DFT results

CoCu₂Ta in #59 was studied in EAM (force field), where its volume per atom equals 12.6 A^3/atom.
delafossite AgO₂Sc in #166 was studied in DFT (PBEsol), where its harmonic average of the effective mass of holes over crystal directions equals 0.625 mₑ.
AlY3C in Pm-3m was studied in hybrid DFT (HSE06), where its calculated band gap equals 0.00 eV.
BrClCu₂I₂Na₂ in #156 (superlattice period 1 + 1) was studied in r2SCAN+D4, where its harmonic average of the effective mass of holes over crystal directions equals 0.802 mₑ.
Within HLE16, PbSSe in #10 (superlattice period 1 + 1) is found to have a threshold energy for strong absorption (10 per micrometer) of 1.696 eV, a reflectivity at 589 nm of 24.87 %, a refractive index at 589 nm of 2.888, an extinction coefficient κ (λ = 589 nm) of 0.509, a refractive index at 193 nm of 1.393 and an extinction coefficient κ (λ = 193 nm) of 1.736.
Cu₂GeNi₂SiSr₂ in #156 (superlattice period 1 + 1) was studied in AM05, where its near-Fermi-level density of states (DOS, window half-width ≈ 0.4 eV) equals 0.480 states/eV per atom.
NbS₂ in #166 was studied in DFT-LDA, where its near-Fermi-level density of states (DOS, window half-width ≈ 0.4 eV) equals 0.530 states/eV per atom.
Mo₃Si₂V₃ in #148 (superlattice period 2 + 2) was studied in PET-OMAD-S (machine-learned potential), where its heat of formation equals -0.49 eV atom⁻¹.
delafossite CuInO₂ in #166 was studied in PBEsol+U, where its m_e* equals 0.33 mₑ.
Within DFT (PBEsol), CrNV in #157 (superlattice period 1 + 1) is found to have a polycrystalline transverse sound velocity of 4.765 km s⁻¹ and an elastic Debye temperature θ_D of 740.4 K.
AuCdSc₂ in #123 was studied in TM (remark: doubtful: it includes the strain energy of another functional's geometry), where its heat of formation equals -0.51 eV atom⁻¹.
Within MACE-MPA-0 (machine-learned potential), YS2 in Immm is found to have a volume per atom of 22.5 A^3/atom.
Within DFT-LDA, Co₆TaTi in #107 (superlattice period 1 + 1) is found to have a magnetic moment per atom of 0.10 Bohr magnetons per atom.
Within DFT (r2SCAN), ordered Mo₀.₅W₀.₅Ge₂ in #67 (superlattice period 2 + 2) is found to have a volume per atom of 15.1 A^3/atom.
Within MVS, NiIrGe2 in Pmc21 (1 + 1 superlattice) is found to have a calculated band gap of 0.00 eV.
Cd₂CoCu₃Mg₂ in #123 (superlattice period 2 + 2) was studied in DFT-LDA (remark: doubtful), where its polycrystalline transverse sound velocity equals 2.134 km s⁻¹ and its elastic Debye temperature θ_D equals 295.2 K.
Within revTPSS, AgLa₂Pb in #225 (remark: doubtful: it includes the strain energy of another functional's geometry) is found to have a heat of formation of -0.43 eV atom⁻¹.
Within PET-OMat-S (machine-learned potential), Ge₂MnNd₂Re in #115 (superlattice period 1 + 1) is found to have an elastic Debye temperature θ_D of 244.8 K.
Within DFT (PBEsol), MoRuSi in #187 is found to have a heat of formation of -0.40 eV atom⁻¹.
CoFe₂Ga in #216 was studied in DFT (PBEsol), where its heat of formation equals -0.16 eV atom⁻¹.
AgInSTe in #160 was studied in DFT (PBEsol), where its heat of formation equals -0.20 eV atom⁻¹.
AlGaO₃ in #161 was studied in hybrid DFT (HSE06), where its mass density equals 5.317 g/cm³, its mean nearest-neighbor separation equals 1.878 angstrom, its a equals 4.873 angstrom, its lattice constant c equals 13.19 angstrom and its mean Ga–neighbor distance (6 nearest neighbors) equals 1.997 angstrom.
PbSnTi₆ in #200 (superlattice period 1 + 1) was studied in hybrid DFT (HSE06), where its calculated band gap equals 0.00 eV.
CoIrMn₂Pt₄ in #123 (superlattice period 1 + 1) was studied in DFT (r2SCAN) (remark: doubtful: the cell isn't fully relaxed), where its calculated band gap equals 0.00 eV.
Within TASK, Pt2Ge2TeSe in P21 (2 + 2 superlattice) is found to have a harmonic average of the effective mass of holes over crystal directions of 0.211 mₑ.
Within hybrid DFT (HSE06), FeNiTa₃ in #65 (superlattice period 1 + 1) (remark: doubtful: it includes the strain energy of another functional's geometry) is found to have a heat of formation of 0.02 eV atom⁻¹.
Within DFT (r2SCAN), Bi₂MgPb in #123 is found to have a calculated band gap of 0.00 eV.
MgCdTeSe in P4mm (2 + 2 superlattice) was studied in DFT (PBEsol), where its near-Fermi-level density of states (DOS, window half-width ≈ 0.4 eV) equals 0.198 states/eV per atom.
Within rigid-ion Morse (force field), GeMg₂O₆Si in #38 (superlattice period 2 + 2) is found to have a volume per atom of 9.0 A^3/atom.
Fe₃Mo in #63 was studied in DFT (r2SCAN) (remark: doubtful), where its near-Fermi-level density of states (DOS, window half-width ≈ 0.4 eV) equals 0.771 states/eV per atom, its spin polarization near the Fermi level equals 23.17 % and its largest atomic spin magnetic moment equals 2.725 Bohr magnetons.
FePt4Pd3 in I4/mmm was studied in DFT-LDA (remark: doubtful: it includes the strain energy of another functional's geometry), where its heat of formation equals -0.10 eV atom⁻¹.
CaCu₄Mg₂Sr in #123 (superlattice period 1 + 1) was studied in PET-OMat-S (machine-learned potential), where its volume per atom equals 19.9 A^3/atom.